r²SCAN+rVV10 run on m-HfO2(-111) surface with mixed hydroxylation, 2.3 bridging and 2.3 terminal OH per nm², reaction O-H* + O-Zr(OH)3* → (O)2Zr(OH)2* + H2O (condensation; following O-H* + ZrCl4 → O-ZrCl3* + HCl and then O-ZrCl3* + H2O → O-ZrCl2(OH)* + HCl and then O-ZrCl2(OH)* + H2O → O-ZrCl(OH)2* + HCl and then O-ZrCl(OH)2* + H2O → O-Zr(OH)3* + HCl; the grafted Zr is bonded to two O and one OH of the surface), 1.31 nm² slab cell finished: Bader atomic charge Q(H) of the reacting atom in the transition-state structure = 0.63 e, Bader atomic charge Q(Zr) of the reacting atom in the transition-state structure = 2.60 e
optB86b-vdW on r²SCAN geometries run on HfB2 (P6/mmm), Os on Hf's site, rich limits set by the pure elements or spontaneous vacancies, ignoring other compounds (remark: not checked against measurements; may not be converged with the cell's size) finished: defect formation energy of dissolved Os, Hf-rich chemical potentials, bulk Os reference = 5.25 eV, defect formation energy of dissolved Os, B-rich chemical potentials, bulk Os reference = 2.13 eV
PBEsol on HSE06 geometries run on zinc oxide ZnO, Ir_Zn center, charge +1, spin 1, about Cs symmetry, nucleus: O with 4 Zn at 1.95 to 1.97 Å, 4.97 Å from the atom with the most spin, mean of 2 alike finished: ¹⁷O isotropic hyperfine coupling constant = -3.71 MHz, A_dip(¹⁷O) (A∥ = A_iso + 2A_dip) = -0.68 MHz, e²qQ/h for ¹⁷O = -0.46 MHz, spin density integrated over the atom's Voronoi cell = 0.009 electrons
r2SCAN meta-GGA run on C11b WSi2 with Mg substituted on Si sites at the (112)[1-10] symmetric tilt grain boundary, area per solute atom of 0.82 nm² (remark: not checked against measurements) finished: Rice-Wang strengthening energy per solute atom (positive = strengthening, negative = embrittling), solute in its most stable site on either fracture surface = -0.13 eV, ΔW_sep per unit area with the solute on its preferred fracture surface, at the most stable site = -0.03 J/m^2, ΔE_seg,surf vs substitutional site in bulk WSi2, most stable site on either fracture surface, negative if bound = -0.67 eV
B3LYP-D4/C-PCM run on second transition state in the aqueous cleavage of the Si-N bond of Si(SiH3)2(NH2)-NHSiH3 (a cluster model of silicon-rich nitride) by H3PO4, 3 further explicit waters, etchant at 1 mol/L, associative path; at this point: H transfer finished: Si–N distance to the leaving group = 1.827 angstrom, magnitude of the imaginary wavenumber = 1000 cm-1
harmonic transition-state theory on rev-vdW-DF2 run on CH3OH* → CH3O* + H* on EtCp-precovered Rh(211) (1.7 EtCp/nm²), simulation cell of 1.78 nm² in the surface plane (remark: this method missed its lab check on clean surfaces' barriers; any barrier to entering the layer is left out) finished: log₁₀ of the reaction probability per gas-surface collision at 300 °C, without blocking by the layer = -0.4
ωB97X-D3(BJ) run on the transition state of the gas-phase ligand exchange Pt(acac)2 + SiCl4 → Pt(acac)Cl + SiCl3OC(CH3)(CHC(CH3)(O)), singlet path, step 2 of 2; acac: acetylacetonate finished: scissile Pt–O bond distance = 2.03 angstrom, Mayer bond index of the Pt-O bond that the reaction cleaves = 0.49, scissile Si–Cl bond distance = 2.25 angstrom, Mayer bond index of the Si-Cl bond that the reaction cleaves = 0.81, r_Pt–Cl (bond formed during the reaction) = 2.31 angstrom, Mayer bond order of the new Pt–Cl bond made by the reaction = 0.58
r2SCAN meta-GGA run on amorphous In-Zn mixed oxide with a molar In-to-Zn ratio of 5:1, In atom (bonded to 6 O; 3.77 Å from the defect) at an O vacancy (charge 0; the missing O was bonded to 3 In; nearest metals In at 1.8 Å, In at 1.9 Å, In at 2.4 Å, Zn at 3.0 Å and In at 3.8 Å) (remark: such values missed their lab check, which had only other elements; a learned potential made the glass; the sign means little, as η is near 1) finished: C_Q(¹¹⁵In) = 121 MHz, quadrupolar asymmetry parameter η_Q = 0.92
ωB97X-D3(BJ) run on gas-phase addition W((CH3)3CN)2(N(CH3)2)2 + H2 → WH((CH3)3CNH)((CH3)3CN)(N(CH3)2)2 finished: Hirshfeld charge of W in the first reactant = 0.65 e, reacting H–H bond distance in reactant 2 = 0.76 angstrom, Mayer bond index of the reacting H–H bond of the second reactant = 1.00
r²SCAN with half a core hole run on low-density non-crystalline InGaZnO4 (mass density 5.24 g/cm³), O atom (neighbours Ga at 1.81 Å (which has 4 O), Ga at 1.85 Å (4 O), In at 2.08 Å (5 O)), defect-free, melt-quenched sample 5, broadened by 1 eV, energy scale aligned to the experimental peak of ZnO (remark: not checked against measurements; a learned potential made the glass) finished: cross section at the 1st of 3 maxima in the O K-edge NEXAFS spectrum = 1.19 Mb, σ_abs at O K-edge peak 2 of 3 = 1.34 Mb, O K-edge absorption cross section at the 3rd of 3 peaks = 0.52 Mb
r2SCAN meta-GGA run on Ga dangling bond (backed by three N) with added OH near the interface of HfO2 on GaN(0001), interface 1 (HfO2 on Ga-polar GaN(0001)), 0.7 Å into the GaN (remark: one site in one model; the passivant also bonds to other atoms; its depth differs with its charge; this method missed its lab check) finished: d(O-H), q = 0 = 0.968 angstrom, O-H stretch harmonic vibrational frequency in the 0 charge state = 3710 cm-1, fundamental O-H stretch frequency (anharmonic), charge state 0 = 3532 cm-1, harmonic O-D stretch wavenumber at charge state 0 = 2701 cm-1, anharmonic O-D stretching frequency, charge state 0 = 2606 cm-1
RPBE//rev-vdW-DF2 run on the reaction RuCl4* → RuCl3* + Cl* on Al-terminated RuAl(100) precovered with 4.7 C2H5 per nm², 1.07 nm² cell (remark: the barrier may be too high, as the path starts above the reactants' lowest state; the layer rearranges into a higher form than its reference, and a lower one may exist) finished: TS energy vs. gas-phase reactant = -1.53 eV, TS energy shift, covered minus clean surface, gas-referenced = 3.50 eV
ωB97M-V/C-PCM//B3LYP-D4 run on aqueous cleavage of the Si-O bond of Si(CH3)2-O in the ring Si(CH3)2O(SiH2O)2 (a cluster model of a low-k organosilicate) by HF with H3O⁺, 3 additional explicit water molecules, 1 M preassociated etchant, direct pathway without adduct formation (remark: this method missed its lab check) finished: activation free energy at 25 °C (largest rise from the reactants or any earlier minimum) = 96.9 kJ/mol, log10 of the reaction rate per bond in 1/s from the Eyring equation at 25 °C with the preassociated etchant complex at 1 M = -4.2
DD-RSH-CAM run on ordered Hf0.5Zr0.5O2 (P-1), Cd_Hf center, chemically ordered alloy finished: charge-state transition level (0/-2) referenced to the VBM = 2.04 eV, charge-state transition level (0/-2) under the CBM = 4.49 eV
r²SCAN+rVV10 run on polar orthorhombic (Pca21) ZrO2 with Al on 6.25% of the cation sites and H on 3.12% of the anion sites, stress-free, one quasi-random Zr30Al2O62H2 cell, single domain, axis 1 the long one and 3 along the polarization as counted from fluorite (remark: not checked against measurements) finished: elastic modulus C11 = 347 GPa, elastic modulus C22 = 371 GPa, elastic modulus C33 = 355 GPa, elastic modulus C23 = 123 GPa, elastic modulus C13 = 105 GPa, elastic modulus C12 = 137 GPa
HSE06 ΔSCF on r²SCAN+rVV10 geometries run on clean β-Ga2O3(010) slab, Cl atom (bonded to 2 Ga of the surface) of reacted ZrCl4 (split into Cl3Zr (on Ga and O) and Cl (on Ga)), surface concentration Γ = 0.73 nm⁻² (remark: its lab check passed, but had no case like this; the surface is metastable, as it has a lower form; other products may be lower) finished: Cl 2p3/2 core ionization energy (relative to the vacuum level of the surface with no adsorbate, calibrated using one experimental peak) = 205.68 eV
RPBE//r²SCAN+rVV10 run on TiO2-terminated tetragonal SrTiO3 (001), originally clean, after adsorbing 2.5 HF per square nanometre, removal of one surface atom as H2O(g), lateral cell area of 1.21 nm² (remark: not checked against measurements; a rebuilt layer, which a real surface needn't reach; an upper bound) finished: energy required for removal at the least strongly held site found, any ligands being taken from the surface = 0.85 eV
RPBE//r²SCAN+rVV10 run on Si(110) whose outermost Si atoms each hold one H, reaction Si-H* + SiH3(NiPr2) → Si-SiH3* + HNiPr2 (ligand exchange on a hydrogen-ended surface), 1.25 nm² slab cell (remark: not checked against measurements) finished: forward reaction barrier from the adsorbed state = 1.41 eV, ΔE_TS with reactants at infinite separation as reference = 1.70 eV, barrier for the back reaction of the adsorbed products = 1.27 eV, max(E_j − E_i) over all states i and later states j of the reaction path, including the desorbed state = 1.70 eV
PBEsol on HSE06 geometries run on hexagonal GeO2, N_O–N_O complex, charge +1, spin 1/2, about C1 symmetry, nucleus: Ge with 3 O at 1.72 to 1.75 Å and 1 N at 1.96 Å, 3.04 Å from the atom with the most spin (remark: the isotropic part lacks core polarization) finished: isotropic ⁷³Ge hyperfine constant = -0.40 MHz, ⁷³Ge anisotropic hf coupling A_aniso (A∥ = A_iso + 2A_aniso) = -0.75 MHz
DFT (PBEsol) run on one cobalt adatom on a 1×1 commensurate rhenium overlayer two atomic layers thick on Ru(0001) (remark: not checked against measurements; the added element's arrangement is assumed) finished: surface migration energy by the hopping mechanism, easiest direction = 0.355 eV
r²SCAN+rVV10 run on adsorbate-free Cu(100), Zn atom (in C2H5Zn; bonded to C, and to 4 Cu of the surface) of the adsorbed product of the step ZnEt2 → ZnEt* + Et*, surface concentration Γ = 0.99 nm⁻² (remark: the product may have lower forms) finished: length of the Zn–C bond = 1.97 angstrom, distance from Zn to the nearest surface Cu atom = 2.50 angstrom, Zn-Cu bond length to surface (max) = 2.53 angstrom, height h above the top non-H atom of the adsorbate-free slab = 1.8 angstrom
BEEF-vdW on rescaled rev-vdW-DF2 geometries run on O out-diffusion at the W(100) surface, 1.2 O atoms/nm², from the most stable subsurface site within 2.15 Å of the surface to the most stable surface site (remark: the same calculation in rev-vdW-DF2 missed its lab check) finished: overall ΔE‡ (no ZPE correction) = 0.60 eV
rev-vdW-DF2 run on reaction Ir(CH2CHCHCH2)(Cp)* → Ir(cyclo[CCHCHCHCH])(CH2CHCHCH2)* + H* on Ir(111) precovered with 5.6 CO per nm², simulation cell of 1.61 nm² in the surface plane (remark: the barrier may be too low, as DFT didn't follow the whole path) finished: C-H bond length in the transition state (breaking bond) = 1.37 angstrom, magnitude of the imaginary frequency at the transition state in the rigid-slab approximation = 263 cm-1, total net Bader charge of the adsorbed species in the TS geometry = 0.42 e, ZPE difference between transition state and initial state = -0.14 eV
binary-encounter-Bethe (BEB) theory on Hartree-Fock orbitals with an ωB97M-V threshold run on gaseous MnEt(CO)5, name: pentacarbonyl(ethyl)manganese (remark: not checked against measurements; its ionization threshold is unsure) finished: total electron-impact ionization cross section at the peak = 21.5 Å², peak position of the electron-impact ionization cross section = 94 eV
r²SCAN+rVV10//rev-vdW-DF2 run on MoBr4* → MoBr3* + Br* on Mo(110) already carrying 23.2 × 10¹⁴ B adatoms/cm², simulation cell of 1.12 nm² in the surface plane (remark: the same calculation in rev-vdW-DF2 missed its lab check on clean surfaces' barriers; the clean surface's value is doubtful; no saddle was found on the path) finished: change in peak energy of the proposed reaction pathway from the clean surface, both referenced to the gas phase = 5.54 eV
r²SCAN on HSE06 geometries run on anatase (TiO2), Y_Ti–F_O complex, charge +1, spin 1/2, about C2v symmetry, nucleus: O with 3 Ti at 1.92 to 1.99 Å, 2.69 Å from the atom with the most spin, mean of 4 alike (remark: a lower, rearranged state exists; the sign means little, as η is near 1) finished: e²qQ/h for ¹⁷O = 1.06 MHz
LAK on r²SCAN geometries run on selenium-doped cubic BN (space group F-43m), 1.56% N-site substitution, 1.3×10²¹ cm⁻³, neutral dopants on a regular lattice, r2SCAN cell of the dopant-free crystal, SOC off (remark: not checked against measurements) finished: electron–dopant scattering potential (rms matrix element × cell volume) for states 1.74 Å⁻¹ apart and 0.00 eV from the band edge = 57 eV Å³
HSE06 hybrid DFT run on Al2O3/GaN(0001) interface, Ga atom (bonded to 3 N at 1.85 to 1.87 Å; 2.4 Å from the defect's centre; 1.8 Å into the GaN from the interface at the N face (000-1) of GaN) at an N vacancy (charge +3; 0.9 Å into the GaN from the interface at the N face (000-1) of GaN) in a stack (remark: one small model of the interface; the glass has partly ordered) finished: IAO partial charge on Ga in the ground state = 0.91 e
HSE06 (partly with r²SCAN force constants) + T-matrix run on gallium nitride GaN, Li_Ga center, charge state -2 (remark: not checked against measurements; the defect's scattering is probably a little low; a charged defect's resonance can depend on the cell's size) finished: lowest resonant phonon-scattering frequency, sharp or broad, from the scattering phase shifts = 7.8 THz
r²SCAN+rVV10 run on SiMe3(NHSiMe3) adsorbed on hydroxylated bixbyite In2O3(111), with 3.4 bridging OH per nm², coverage 0.56 per nm², intact finished: total Bader charge summed over the adsorbate atoms, net of nuclear charge = -0.02 e, change in vacuum level on adsorption = 0.15 eV
PW6B95-D3(BJ)//ωB97X-D3(BJ) run on intermediate of the gas-phase silylation Ir(acac)(cod) + SiHCl3 → Ir(SiCl3)(cod) + Hacac, singlet, whose only reacting bonds are the old Ir-O and the new Ir-Si; Hacac: acetylacetone (enol), acac: acetylacetonate, cod: 1,5-cyclooctadiene (remark: not checked against measurements) finished: enthalpy relative to the separated reactants at 298 K = -80.7 kJ/mol
RPBE on rescaled r²SCAN geometries run on Mo3Si (Pm-3n), S trapped at a vacancy of Si (remark: not checked against measurements) finished: log₁₀(N_vac/N_host) for a trapped S fraction of 0.5 at T = 100 °C = -85.2, log₁₀(N_vac/N_host) for a trapped S fraction of 0.5 at T = 400 °C = -47.3, log₁₀(N_vac/N_host) for a trapped S fraction of 0.5 at T = 800 °C = -29.7